Calculated properties

formula & symmetry & case & functional & remark & formation energy [eV] \\
\hline
ordered In$_{0.4}$Al$_{0.6}$N & R-3m & neutral V$_{N}$ defect (site 3 of 3), 40-atom cell, chemical potentials of the pure elements & SevenNet-0 (machine-learned potential) & - & 4.5 \\
zinc-blende aluminum phosphide & - & neutral Al$_{P}$ defect, supercell size: 54 atoms, chemical potential limit: P-rich & revPBE & doubtful: it includes the strain energy of another functional's geometry & 5.5 \\
ordered WS$_{0.5}$Se$_{1.5}$ & P3m1 & neutral S$_{Se}$ defect (site 2 of 3), 24-atom cell, chemical potentials of the pure elements & DFT (PBE) & doubtful: it includes the strain energy of another functional's geometry & -0.5 \\
hexagonal-diamond Ge & P63/mmc & neutral Cu interstitial, 48-atom cell, from the pure elements & WC & doubtful: it includes the strain energy of another functional's geometry & 1.6 \\
Ca$_{3}$In$_{2}$As$_{4}$ & Pnnm & neutral V$_{As}$ defect (7-fold site), 36-atom cell, chemical potentials of the pure elements & DFT (PBEsol) & doubtful & 1.8 \\
ScAuGe & P6$_{3}$mc & neutral Sc$_{Ge}$ defect, 36-atom cell, chemical potentials of the pure elements & rev-vdW-DF2 & doubtful: it includes the strain energy of another functional's geometry & 1.6 \\
Janus SnSSe & P3m1 & neutral Sn interstitial, under +0.8% of biaxial strain in the (0001) plane, 27-atom cell, from the pure elements & DFT-LDA & doubtful: it includes the strain energy of another functional's geometry & 0.3 \\
Si3GeO8 & C2 & neutral O vacancy (site 2 of 4), 24-atom cell, from the pure elements & MACE-MPA-0+D3(BJ) (machine-learned potential) & - & 5.6 \\
Cd2STe & R3m & neutral Cd vacancy (next to 1 S and 3 Te), 28-atom cell, from the pure elements & DFT (PBE) & doubtful: it includes the strain energy of another functional's geometry & 1.3 \\
Pb3Se2Te & Immm & neutral Se-on-Pb antisite (site 1 of 2), 30-atom cell, from the pure elements & WC & doubtful: it includes the strain energy of another functional's geometry & 2.0 \\
Zn2SeTe & R3m & neutral Zn vacancy (next to 3 Se and 1 Te), 28-atom cell, from the pure elements & DFT (PBEsol) & - & 2.4 \\
ordered Ge$_{1.5}$Si$_{1.5}$N$_{4}$ & R3 & neutral O$_{i}$ defect, 28-atom cell, chemical potentials of the pure elements & PBE+D3(BJ) & doubtful: it includes the strain energy of another functional's geometry & 0.7 \\
SnPtS$_{3}$Se & Ima2 & neutral Sn$_{i}$ defect, 24-atom cell, chemical potentials of the pure elements & r2SCAN meta-GGA & doubtful & 0.6 \\
NbTi$_{3}$O$_{8}$ & P2/m & neutral V$_{O}$ defect (site 2 of 4), 24-atom cell, chemical potentials of the pure elements & DFT-LDA & doubtful: it includes the strain energy of another functional's geometry & 5.9 \\
ordered Ge$_{0.75}$Si$_{0.25}$ & P-6m2 & neutral V$_{Ge}$ defect (site 3 of 3), supercell size: 32 atoms, chemical potential limit: Ge-rich & LAK & - & 2.7 \\
FePtSi$_{4}$ & R-3m & neutral Si$_{i}$ defect, 24-atom cell, chemical potentials of the pure elements & PET-MAD-S 1.6 (machine-learned potential) & - & 2.3 \\